Computed values

Q: What does r2SCAN+rVV10 give for a film of AlB2-type YSi<sub>2</sub>(11-20) on cubic AlAs(110) (remark: this method failed a lab check: work of separation)?
A: The work of separation is 0.663 J/m^2.

Q: What does r2SCAN+rVV10 give for a film of cubic Sr<sub>3</sub>SnO(100) on cubic HfN(100)?
A: The work of separation is 1.30 J/m^2, the shortest interfacial contact distance is 2.77 Å and the work function difference (film minus the substrate) is 1.29 eV.

Task: estimate the r2SCAN+rVV10 result for a film of monoclinic TaSb<sub>2</sub>(001) on hexagonal CdS(11-20), fit 2 (remark: this method failed a lab check: work of separation).
Answer: work of separation 1.58 J/m^2

Task: estimate the r2SCAN+rVV10 result for a film of hexagonal TiSe(10-10) on monoclinic ZrO<sub>2</sub>(11-1) (remark: this method failed a lab check: work of separation).
Answer: work of separation 1.11 J/m^2

Q: What does r2SCAN+rVV10 give for a film of trigonal GaPO<sub>4</sub>(10-10) on tetragonal SnO<sub>2</sub>(101)?
A: The work of separation is 0.821 J/m^2, the shortest interfacial contact distance is 1.90 Å and the interface dipole (ID) is 0.248 eV.

Q: What does r2SCAN meta-GGA give for SrPt<sub>2</sub>Al<sub>2</sub> in I4/mmm?
A: The crystal density is 8.91 g/cm^3, the energy relative to competing phases is -32 meV/atom, the crystal binding energy relative to isolated atoms is 5.14 eV atom⁻¹ and the DOS(E<sub>F</sub>) is 0.41 per eV per atom.

Q: What does r2SCAN+rVV10 with HSE06 band edges give for Fm-3m NbN(100) on Fm-3m Rb2O(100) (remark: this method failed a lab check: a barrier's change between two metals on one substrate)?
A: The Φ<sub>Bn</sub> is 2.10 eV and the Φ<sub>Bp</sub> is 0.649 eV.

Task: estimate the r2SCAN+rVV10 result for a film of hcp Tl(0001) on trigonal Hf<sub>2</sub>N<sub>2</sub>S(0001).
Answer: shortest interfacial contact distance 2.70 Å and interface dipole (ID) -0.619 eV

Task: estimate the r2SCAN+rVV10 result for Mg<sub>2</sub>ZnS<sub>3</sub> in Cc.
Answer: crystal density 2.71 g/cm^3, energy relative to competing phases 50 meV/atom and crystal binding energy relative to isolated atoms 3.83 eV atom⁻¹

Q: What does r2SCAN+rVV10 give for P2/c ScNbO4(010) on Ibam Ba2ZnSb2(010)?
A: The work of separation is 1.01 J/m^2, the shortest interfacial contact distance is 2.74 Å and the interface dipole (ID) is 1.26 eV.

Q: What does r2SCAN+rVV10 give for a film of cubic HfRu(111) on orthorhombic InSbS<sub>3</sub>(001) (remark: this method failed a lab check: work of separation)?
A: The work of separation is 2.81 J/m^2.

Q: What does r2SCAN+rVV10 with HSE06 band edges give for zinc-blende ZnTe(110) with an orthorhombic BaCl<sub>2</sub>(100) overlayer?
A: The ΔE<sub>v</sub> (film relative to the substrate) is -3.30 eV and the ΔE<sub>c</sub> (film relative to the substrate) is 0.918 eV.

Task: estimate the HSE06 with spin–orbit coupling result for the GaAs/Al<sub>0.0625</sub>Ga<sub>0.9375</sub>As<sub>0.6875</sub>P<sub>0.3125</sub> interface, (001) orientation, at the in-plane lattice constant of GaAs.
Answer: ΔE<sub>c</sub> (second layer relative to the first layer) 0.190 eV, ΔE<sub>v</sub> (first layer relative to the second layer) 0.122 eV, calculated band gap of the first layer 1.30 eV and calculated band gap of the second layer 1.62 eV

Task: estimate the r2SCAN+rVV10 with HSE06 band edges result for the tetragonal Hf<sub>2</sub>Si(101)/orthorhombic Sb<sub>2</sub>Se<sub>3</sub>(101) contact (remark: this method failed a lab check: a barrier's change between two metals on one substrate).
Answer: Φ<sub>Bn</sub> 0.868 eV and Φ<sub>Bp</sub> 0.473 eV

Task: estimate the r2SCAN+rVV10 result for a film of orthorhombic HfSi<sub>2</sub>(010) on monoclinic Lu<sub>2</sub>WO<sub>6</sub>(001), fit 3 (remark: this method failed a lab check: work of separation).
Answer: work of separation 2.10 J/m^2

Q: What does r2SCAN+rVV10 give for Ni(111) on MoO3(100) (molybdite structure)?
A: The vertical distance across the interface is 1.70 Å.

Task: estimate the r2SCAN+rVV10 with HSE06 band edges result for hexagonal MoTe<sub>2</sub>(0001) with a rhombohedral BaTiF<sub>6</sub>(11-20) overlayer.
Answer: ΔE<sub>v</sub> (film relative to the substrate) -5.49 eV and ΔE<sub>c</sub> (film relative to the substrate) -0.0601 eV

Task: estimate the r2SCAN meta-GGA result for trigonal V<sub>6</sub>C<sub>5</sub>.
Answer: bulk modulus B 250 GPa

Task: estimate the r2SCAN+rVV10 with HSE06 band edges result for the Ru(0001)/MgF<sub>2</sub>(110) interface.
Answer: Φ<sub>Bn</sub> 3.16 eV

Task: estimate the r2SCAN+rVV10 with HSE06 band edges result for hexagonal SrCuAs(10-10) with a chalcopyrite ZnSnSb<sub>2</sub>(110) overlayer.
Answer: ΔE<sub>v</sub> (film relative to the substrate) -0.116 eV and ΔE<sub>c</sub> (film relative to the substrate) -0.279 eV

Task: estimate the r2SCAN+rVV10 result for P6/mmm YSi2(10-10) on Fm-3m BaO(100) (remark: this method failed a lab check: work of separation).
Answer: work of separation 1.17 J/m^2

Task: estimate the r2SCAN with HSE06 band edges result for Si(100) contacted by Lu.
Answer: Φ<sub>Bn</sub> 0.134 eV and Φ<sub>Bp</sub> 0.985 eV

Task: estimate the r2SCAN+rVV10 with HSE06 band edges result for PtSeS on Mo0.25W0.75Se2.
Answer: ΔE<sub>c</sub> (top layer relative to the bottom layer) -0.906 eV

Q: What does r2SCAN meta-GGA give for YZrN<sub>2</sub> in R-3m?
A: The shear elastic modulus is 156 GPa and the E-modulus is 378 GPa.